B19 WIr [Pmma] | TASK (remark: not checked against measurements) | product ρλ of resistivity and mean free path (constant mean free path, along a) 6.88 ×10⁻¹⁶ Ω m² | product ρλ of resistivity and mean free path (constant mean free path, along b) 6.83 ×10⁻¹⁶ Ω m² | product ρλ of resistivity and mean free path (constant mean free path, along c) 9.16 ×10⁻¹⁶ Ω m² | product ρλ of resistivity and mean free path (constant mean free path, averaged over directions) 7.48 ×10⁻¹⁶ Ω m²
gaseous MoF(OH), name: fluoro(hydroxo)molybdenum | ωB97M-V without VV10//ωB97X-D3(BJ) (remark: not checked against measurements) | mean static electronic polarizability 7.54 Å³
one Co atom on suspended graphene with a H-saturated double vacancy, each of its 4 edge atoms bearing one H, adsorbed state, relaxed | r2SCAN+rVV10 (remark: this method missed its lab check) | distance from the sheet's mid-plane 1.53 Å
uncovered (110) face of molybdenum, surface Mo atom (bonded to H and 10 Mo; level with the adsorbate-free surface's top heavy atom; one of 2 alike) beside reacted BuSH (split into C4H9S (on Mo) and H (on Mo)), adsorbate coverage of 0.89 per nm² | RPBE ΔSCF on r2SCAN+rVV10 geometries (remark: its lab check passed, but had no case like this; other products may be lower) | core-level Mo 3d5/2 binding energy (from the Fermi level, calibrated to one measured line) 227.73 eV | core-level Mo 3d5/2 binding-energy shift (relative to the substrate's own line) -0.17 eV
Si substituting for Co at the coincidence interface of Si-terminated CoSi2(111) with N-terminated wurtzite AlN(000-1), substituting on the most compressed Co site, one antisite atom per 1.10 nm², matched at 9:13 surface cells, rotated by 13.9°, AlN strained by 0.7% and 0.7% | r²SCAN (remark: not checked against measurements; an idealized interface, with no sites tried inside the AlN) | segregation energy from a substitutional site in bulk CoSi2 (negative if bound) 0.89 eV
PCl₃ adsorbed on the hydroxylated monoclinic ZrO₂ (1̄11) surface (4.5 bridging OH/nm²), coverage 0.75 per nm², reacted: split into PCl (on O) and 2 × Cl (on Zr), 2 P-Cl bonds opened | HSE06-D3//r2SCAN+rVV10 (remark: not checked against measurements; other products may be lower) | reactive adsorption energy from the gas (negative if exothermic) -2.49 eV
uncovered (0001) face of ruthenium, C atom (in C12H13Ru; bonded to 2 C and Ru, and to Ru of the surface) of reacted (benzene)(1,3-cyclohexadiene)ruthenium (split into C12H13Ru (on Ru) and H (on Ru)), adsorbate coverage of 0.99 per nm² | RPBE ΔSCF on r2SCAN+rVV10 geometries (remark: its lab check passed, but had no case like this; other products may be lower) | core-level C 1s binding energy (from the Fermi level, calibrated to one measured line) 284.09 eV
gas-phase ion-pair formation e⁻ + SiH(vinyl) → Si(vinyl)⁺ + H⁻ + e⁻ | ωB97M-V//ωB97X-D3(BJ) (remark: not checked against measurements) | thermochemical threshold energy at 0 K 9.06 eV
amorphous In-Ga-Zn-O (In:Ga:Zn = 1:4:1), In atom (neighbours O at 2.15, 2.16, 2.17, 2.23, 2.26 and 2.34 Å; nearest metal Ga at 3.10 Å; 4.9 Å from the defect) at an O vacancy holding one H (charge 0; as H on metal; the missing O was bonded to 2 Ga and 1 Zn; nearest metals Ga at 1.7 Å, Ga at 2.0 Å, Zn at 2.2 Å, Ga at 3.3 Å and Ga at 3.3 Å) | LAK on r2SCAN geometries (remark: not checked against measurements; a learned potential made the glass; it may ionize in a larger cell; the isotropic part lacks core polarization; this form is never the stable one in HSE06) | isotropic ¹¹⁵In hyperfine coupling 244 MHz | principal ¹¹⁵In hyperfine value (smallest in size) 241 MHz | principal ¹¹⁵In hyperfine value (middle in size) 242 MHz | principal ¹¹⁵In hyperfine value (largest in size) 250 MHz
amorphous In-Ga-Zn-O (In:Ga:Zn = 2:1:1), In atom (bonded to 6 O; 2.66 Å from the defect) at interstitial H (charge -1; as a hydroxyl; nearest metals Ga at 2.4 Å, In at 2.7 Å, In at 2.7 Å, In at 2.8 Å and In at 2.8 Å) | LAK on r2SCAN geometries (remark: such values missed their lab check, which had only other elements; a learned potential made the glass; metals trap two of the electrons, and in HSE06 such forms are almost never as stable as charge +1) | quadrupole coupling C_Q of ¹¹⁵In 271 MHz
gas-phase electron-impact dissociative ionization TiH₃ + e⁻ → TiH₂⁺ (rearranged) + H + 2e⁻ | CCSD(T)//ωB97X-D3(BJ) (remark: not checked against measurements) | thermochemical threshold energy at 0 K 9.76 eV
bare TiN(100), surface Ti atom (bonded to 5 N, and to Cl of the adsorbate; 0.1 Å below the adsorbate-free surface's top heavy atom; one of 4 alike) beside intact adsorbed SiCl4, coverage 0.86 per nm² | r2SCAN on r2SCAN+rVV10 geometries (remark: at best metastable, as a reacted form is lower) | Bader charge of Ti (ground state) 1.82 e | Bader charge of Ti (with the core hole, counting its charge) 1.44 e
α-AlF₃(011̄2) plus one AlF₃ unit, reaction Al(hfac)2* + F* + Hhfac(g) → Al(hfac)3* + HF(g) at the added Al atom (originally bonded to 5 F), simulation cell with a 1.92 nm² cross-section parallel to the surface | ωB97M-V//r2SCAN+rVV10 (remark: not checked against measurements; a state may be metastable; crowded by its periodic images) | reaction energy of the ligand's uptake -0.09 eV
2×1-reconstructed Si(100) with both atoms of each dimer terminated by one H apiece, reaction Si-H* + HfCp2Me2 → Si-Hf(C5H5)2Me* + CH4 (HfCp2Me2 = bis(cyclopentadienyl)dimethylhafnium), A = 1.18 nm², P = 10 Pa | transition-state theory on optB88-vdW//r2SCAN+rVV10 (remark: r2SCAN+rVV10 missed its lab check on sticking probabilities) | Arrhenius activation energy of the reaction from the adsorbed state (250 °C) 0.98 eV | log10 of the rate constant of the reaction from the adsorbed state in s⁻¹ (250 °C) 1.9 | log10 of the reverse rate constant in s⁻¹ (250 °C) -5.9 | log10 of the reaction probability per collision (250 °C) -9.7
amorphous SiO2 with 4.1 OH per nm², reaction Ru(dmbd)(CO)3 → Ru(dmbd)(CO)2* + CO (Ru(dmbd)(CO)3 = tricarbonyl(2,3-dimethylbutadiene)ruthenium) at a full inhibitor layer of trimethoxy(propyl)silane (bound by Si(nPr)(OMe)3 + H* → SiC5H13O2* + CH4O; 2.8 per nm²), less one molecule per cell,, 1.45 nm² cell, gas at 10 Pa | transition-state theory on optB88-vdW//r2SCAN+rVV10 (remark: not checked against measurements; a spectator ligand has slipped on or left its metal; from a constrained structure, not a true saddle; one patch of a glass that a learned potential made; the products lie above the transition state; the separated products may be too high; the slab has a lower form; with estimated vibrations) | log10 of the net rate per site in s⁻¹, ignoring competing reactions (150 °C) -19.8 | log10 of the net rate per site in s⁻¹, ignoring competing reactions (250 °C) -16.1 | log10 of the net rate per site in s⁻¹, ignoring competing reactions (350 °C) -13.7
a-InZnO (In:Zn = 1:5), O atom (bonded to 4 Zn; 3.14 Å from the defect) at an O vacancy (charge 0; the missing O was bonded to 1 In and 4 Zn; nearest metals Zn at 1.7 Å, Zn at 1.7 Å, In at 2.3 Å, Zn at 2.3 Å and Zn at 2.4 Å) | LAK on r2SCAN geometries (remark: such values missed their lab check; a learned potential made the glass; it may ionize in a larger cell; the sign means little, as η is near 1) | quadrupole coupling C_Q of ¹⁷O -2.33 MHz
η-AuSn₄ [Ccce], at the r2SCAN equilibrium geometry, lattice constants ordered c < a < b | HSE | mean Fermi velocity 9.88 ×10⁵ m/s
beta-silicon nitride [P6₃/m], interstitial Ta atom, charge 0, spin 1/2, about S6 symmetry, nucleus: Ta with 6 N at 2.44 Å and 6 Si at 2.76 Å, part of the defect and with the most spin | r2SCAN on HSE06 geometries (remark: transition-metal guests' couplings missed their lab check; the orbital term is left out, and may be large; the isotropic part lacks core polarization; in a test radical the isotropic part was over 25% off the all-electron value) | axial ¹⁸¹Ta hyperfine coupling b (A∥ = a + 2b) -15.8 MHz
a-InGaO (In:Ga = 3:1), Ga atom (bonded to 4 O; 2.84 Å from the defect) at an O vacancy holding two H (charge +2; as one H on metal and a hydroxyl; the missing O was bonded to 1 In and 2 Ga; nearest metals In at 1.8 Å, Ga at 1.8 Å, Ga at 2.7 Å, Ga at 2.9 Å and Ga at 3.5 Å) | LAK on r2SCAN geometries (remark: such values missed their lab check; a learned potential made the glass) | quadrupole coupling C_Q of ⁷¹Ga 11.8 MHz
Cd-doped zinc-blende ZnO (33.3% of cations replaced), relaxed lattice parameters and positions (zero stress), one Zn₃₂Cd₁₆O₄₈ SQS, no configurational averaging | r2SCAN+rVV10 (remark: not checked against measurements) | lattice constant a 4.700 Å
HfO₂ on Al₂O₃ (both amorphous), O atom (bonded to 2 Al at 1.87 to 1.89 Å and 2 Hf at 2.19 Å; 0.3 Å into the amorphous HfO2 from the interface) in a stack | HSE (remark: one small model of the interface) | intrinsic-atomic-orbital (IAO) charge of O (ground state) -0.84 e
CH₃COOH(aq) + Si(OH)₃(NHSiH₃)(aq) → Si(OH)₃(OC(O)(CH₃))(aq) + SiH₃(NH₂)(aq), non-ionized species at 1 mol·L⁻¹ in pure water, solvent not modeled explicitly | LC-ωPBE-D3(BJ)/SMD//B3LYP-D4 (remark: checked against only a few measurements) | Gibbs energy of reaction at 25 °C -9.5 kJ/mol
the reaction CH2C* → CHC* + H* on Ni-terminated δ-Ni2Si(100) (axes b < a < c) | harmonic transition-state theory on RPBE//rev-vdW-DF2 | log10 of the forward rate constant in s⁻¹ (200 °C) 2.7 | log10 of the forward rate constant in s⁻¹ (300 °C) 4.7 | log10 of the forward rate constant in s⁻¹ (400 °C) 6.1 | log10 of the backward rate constant in s⁻¹ (300 °C, per site at unit coverages) 7.8
Cu2O(100) with 5.6 bridging OH per nm² (a model of copper's native oxide), reaction O-H* + MoCl5 → O-MoCl4* + HCl at a full inhibitor layer of (dimethylamino)trimethylsilane (bound by SiMe3(NMe2) + H* → SiC3H9* + C2H7N; 2.8 per nm²), less one molecule per cell,, 1.43 nm² cell | optB88-vdW//r2SCAN+rVV10 (remark: not checked against measurements) | transition-state energy (relative to the separated reactants) -1.01 eV | activation barrier (from the adsorbed state) 0.81 eV | shift of the transition-state energy by the inhibitor (inhibited less uninhibited surface, each at its best site) 0.72 eV | reaction energy (from the separated reactants to the adsorbed products) -1.56 eV | reaction energy (from the separated reactants to the separated products) -1.18 eV
antipolar orthorhombic Pbca Hf₀.₅Zr₀.₅O₂ with a gallium cation fraction of 12.5% and a compensating oxygen-vacancy concentration of 3.12% of O sites, relaxed lattice parameters and positions (zero stress), one Hf₁₄Zr₁₄Ga₄O₆₂ SQS, no configurational averaging | r2SCAN+rVV10 (remark: not checked against measurements) | shortest edge of the pseudocubic cell 4.997 Å | middle edge of the pseudocubic cell 5.048 Å | longest edge of the pseudocubic cell 5.195 Å
the reaction CHC* → CH* + C* on Si-terminated TaSi2(10-12) | RPBE//rev-vdW-DF2 | activation barrier from the adsorbed reactant 1.18 eV
SiHCH₃* → SiCH₃* + H* on Cu(111) | harmonic transition-state theory on rev-vdW-DF2 (remark: this method missed its lab check on barriers) | log10 of the forward rate constant in s⁻¹ (200 °C) 11.5 | log10 of the forward rate constant in s⁻¹ (300 °C) 11.9 | log10 of the forward rate constant in s⁻¹ (400 °C) 12.1 | log10 of the backward rate constant in s⁻¹ (300 °C, per site at unit coverages) 10.7
the reaction SiF3CH3* → CH3* + SiF3* on Si-terminated NbSi2(10-12) | rev-vdW-DF2 (remark: this method missed its lab check; the surface itself rearranges; a much lower path may exist; DFT didn't follow the whole path) | activation barrier from the adsorbed reactant 1.16 eV | energy of the transition state relative to the gas-phase reactant 0.85 eV
wurtzite-structure Al₀.₇₅Sc₀.₂₅N with 8.33% of its cation sites occupied by La, (0001) film, -1% biaxial strain, one Al₃₂Sc₁₂La₄N₄₈ SQS | DFT-LDA (remark: not checked against measurements) | longitudinal sound speed along c at open circuit 8.38 km/s
HfO₂/SiO₂:N/Si(001), Si dangling bond (backed by two Si and one O) (charge +1; 0.9 Å into the Si from the Si/SiO2 interface at the channel's lower face; nearest its centre are Si at 0.0 Å, O at 1.6 Å and Si at 2.3 Å) in a stack | PBEsol on HSE06 geometries (remark: atoms' shifts narrowly missed their lab check; one small model of the interface) | initial-state Si 2p binding-energy shift caused by the defect (one atom 0.0 Å from the defect's centre) 1.41 eV | initial-state O 1s binding-energy shift caused by the defect (one atom 1.6 Å from the defect's centre) 1.00 eV | initial-state Si 2p binding-energy shift caused by the defect (mean over 2 atoms 2.3 Å from the defect's centre) 0.66 eV | initial-state Si 2p binding-energy shift caused by the defect (one atom 3.0 Å from the defect's centre) 0.54 eV | initial-state Si 2p binding-energy shift caused by the defect (mean over 2 atoms 3.3 Å from the defect's centre) 0.48 eV | initial-state Si 2p binding-energy shift caused by the defect (mean over 2 atoms 3.8 Å from the defect's centre) 0.33 eV
N occupying the oxygen site in amorphous 1:2:1 In-Ga-Zn oxide, charge -1, as a nitride ion, with N bonded to Ga at 1.96 Å, Zn at 1.97 Å, In at 2.13 Å, In at 2.16 Å | r²SCAN (remark: a learned potential made the glass) | highest harmonic wavenumber of the defect's atoms, with the host held 655 cm-1 | Bader charge of that N -1.63 e
a stack of monoclinic ZrO2(001) on amorphous SiO2, interface 2 | HISS (remark: one small model of the interface; the same calculation in HSE06 missed its lab check) | valence band offset (VBM of monoclinic ZrO2 less that of amorphous SiO2) 0.69 eV | conduction band offset (CBM of amorphous SiO2 less that of monoclinic ZrO2) 1.82 eV